With PET-OMat-S (machine-learned potential), we obtain for hexagonal CoMoN2 (P63mc, No. 186) a shear modulus (Hill average) of 101.0 GPa, a Young's modulus (Hill average) of 260.1 GPa, an elastic constant C11 of 402.8 GPa, an elastic constant C12 of 128.8 GPa, an elastic constant C13 of 79.37 GPa and an elastic constant C33 of 459.4 GPa.
With HSE06, we obtain for chalcopyrite Ga0.5Al0.5N a calculated band gap of 4.3 eV.
With PET-OMat-S (machine-learned potential), we obtain for trigonal TaAlSi (P3212, No. 153) a formation energy of -0.4 eV/atom.
With PBEsol, we obtain for monoclinic Na2YBiO4 (P2/m, No. 10) a hole mass (harmonic mean over directions) of 1.008 m_e, a shear modulus (Hill average) of 46.43 GPa, a Young's modulus (Hill average) of 116.9 GPa, a Poisson's ratio (Hill average) of 0.259 and a longitudinal speed of sound in a polycrystal of 4.915 km/s.
With rMS-RPBEl, we obtain for monoclinic ZnAu2Sn (Pm, No. 6) (remark: doubtful: it includes the strain energy of another functional's geometry) a formation energy of -0.1 eV/atom.
With LAK, we obtain for monoclinic Ca3La3As2PS3 (Cm, No. 8) (remark: doubtful) an electron effective mass of 0.38 m_e.
Calculations on rock-salt CdO (uniaxial [001] strain of -2.4%) with PET-OMat-S (machine-learned potential) yield a lowest optical phonon at the zone centre (negative if imaginary) of 205.2 cm⁻¹.
With PBEsol, we obtain for tetragonal RuPb2 (I4/mcm, No. 140) (1.5 GPa) a lowest optical phonon at the zone centre (negative if imaginary) of 51.57 cm⁻¹.